Formula	Space group	Case	Theory	Calculated energy band gap [eV]	expt.
rutile magnesium fluoride	-	biaxially strained by +3% in the (110) plane, cell otherwise fixed	DD-r²SCANH	13.22	unstrained MgF2 (P42/mnm): optical gap 11.8 eV (single crystal, approximate one-photon absorption edge)
cadmium germanium phosphide (CdGeP₂)	Cm	-	HSE06	0.00	CdGeP2 (I-42d): band gap 1.8 eV (0 K)
C20H17ClN2O4	P1	-	HSE06+D3	4.25	-
Ni2Se3	R-3m	on the lattice of Pd2Se3	HSE06	0.00	-
C6H12N3OP	R3m	-	MS1	4.68	-
K2SrCd2Te4	C2/m	-	sX-LDA	1.64	-
B1 Si1 Ti3	Cmcm	same cell size and shape as Ti₃SiC	LDA	0.00	-
Br1 C3 N1	P2₁/m	P = 4 GPa	rev-vdW-DF2	2.68	-